Calculated properties

[r²SCAN+rVV10] orthorhombic BaBi2CdCsK (Pmc21, orthorhombic): shortest Cd–Bi distance = 3.08 Å, shortest K–Bi distance = 3.49 Å, shortest Ba–Bi distance = 3.55 Å, shortest Cs–Bi distance = 3.64 Å